DFT results

1. beta-carborundum, nearest-neighbor Va<sub>Si</sub>–N<sub>C</sub> pair, 3C polytype, charge -1, spin 1, about C3v symmetry, nucleus: C with 3 Si at 1.82 to 1.83 Å, with the most spin, mean of 3 alike: HSE ¹³C hyperfine A-tensor eigenvalue closest to zero 44.0 MHz, ¹³C hyperfine principal value A<sub>2</sub> (intermediate in magnitude) 44.7 MHz, ¹³C hyperfine principal value A<sub>zz</sub> (largest in magnitude) 114 MHz, core-polarization contribution to the ¹³C isotropic hyperfine coupling constant -26.5 MHz
2. a-In-Zn-O (cation ratio In:Zn = 2:1), metal atom (of those within 4 Å) whose 1s level changes most at interstitial H (charge +1): LAK ΔSCF on r²SCAN geometries (remark: not checked against measurements; a learned potential made the glass; some sites aren't minima in HSE06; some sites include a lasting rearrangement of the glass) Zn 2p XPS BE shift variability between sites where the probed atom is Zn (1 SD, n = 14) 0.22 eV
3. a-In-Zn-O (cation ratio In:Zn = 1:3), O atom (bonded to 2 In and 2 Zn; 1.93 Å from the defect) at interstitial H (charge -1; as a hydroxyl; nearest metals Zn at 2.5 Å, Zn at 2.6 Å, Zn at 2.7 Å, Zn at 2.7 Å and Zn at 2.8 Å): r²SCAN (remark: not checked against measurements; a learned potential made the glass; it may ionize in a larger cell; metals trap two of the electrons, and in HSE06 such forms are almost never as stable as charge +1; includes a lasting rearrangement of the glass; without the cell's charged background, about 0.2 eV higher per unit of positive charge; with the core hole its sign may differ) initial-state oxygen 1s core-electron binding energy minus its mean value in the film without defects 0.08 eV, O 1s binding energy shift in the initial-state approximation, relative to the same atom without the defect 0.24 eV
4. migration of Ti atoms along the symmetric Σ7 [-111] tilt grain boundary on the (321) plane in fcc Al: RPBE (remark: the same calculation in r2SCAN missed its lab check; metastable, as the host can rebuild around the defect) activation energy for diffusion along [-111] (including any defect formation energy) 1.39 eV, activation energy for diffusion along [1-45] (including any defect formation energy) 1.39 eV, minimum activation energy over directions, referenced to bulk diffusion -0.67 eV, activation energy in the easiest direction minus the bulk value, plus the segregation energy -0.66 eV